formula; space group; theory; remark; incompressibility [GPa]
Cu4MnSe4; I-42m; PBEsol; -; 75
CoNi3Cu2; P3m1, trigonal; EAM (force field); -; 151
Cd2MgZn3O6; Cm, monoclinic; MACE-MPA-0 (machine-learned potential); -; 107
CuAgBiO3; Pc, monoclinic; r2SCAN; -; 78
PtCu3; Fmmm; r2SCAN; -; 189
CoNi4; R-3m, rhombohedral; SevenNet-0 (machine-learned potential); -; 201
BaCa3O4; Pm-3m, cubic; rigid-ion Morse (force field); -; 88
InGa3As2Sb2; Cmm2, orthorhombic; GAM; -; 41
CaMgGa2Al; I-4m2, tetragonal; PET-OMat-S (machine-learned potential); -; 50
AgSbS2; Pnma, orthorhombic; PET-OMAD-S (machine-learned potential); -; 43
Li2Cd2In2Te5Se; P1, triclinic; MACE-MPA-0 (machine-learned potential); -; 28
Ti5V3Al2N6; P3m1; PET-OMat-S (machine-learned potential); -; 201
SnGeSeTe; Cc, monoclinic; PBEsol; -; 40
InAl2GaAs2Sb2; Cm, monoclinic; r2SCAN; -; 59
CsMnInCl6; P312, trigonal; PBEsol; -; 17
CoNi4Ag3; Cmmm, orthorhombic; EAM (force field); -; 129
Cd4SeSTe2; Pm, monoclinic; MACE-MPA-0 (machine-learned potential); -; 38
Ta3WAs4; Cc, monoclinic; SevenNet-l3i5 (machine-learned potential); doubtful: it relaxed to a cell whose proportions differ from the given one's by over 8%; 151
CoPd8; I4/mmm, tetragonal; MACE-MPA-0 (machine-learned potential); -; 153
Sr3CaAu2P2; Cm, monoclinic; PET-OMat-S (machine-learned potential); -; 31
PdSi; P4/nmm; HSE06; -; 170
Pd3In; Pmmn; PBEsol; -; 173
Fe4CoSi; P4/mmm; PBEsol; -; 233
V3NiPt; Cmcm, orthorhombic; PET-OMat-S (machine-learned potential); -; 207
TiV2Mn; Immm, orthorhombic; PBEsol; -; 197
Sc2NiPtPd2ZnCd; I212121, orthorhombic; MACE-MPA-0 (machine-learned potential); -; 120
Rh3CuZn2; Cmmm, orthorhombic; PET-OMat-S (machine-learned potential); -; 172
CaRuCoSi2; I-4m2, tetragonal; PBEsol; -; 126
RuCuAl4; P4/nbm; PET-OMAD-S (machine-learned potential); -; 92
CaPdCuGa; R3m, rhombohedral; PBEsol; -; 61
Ag2In2STe3; C2, monoclinic; r2SCAN; -; 44
Y8Ge5Sn; I-4, tetragonal; PET-OMat-S (machine-learned potential); -; 63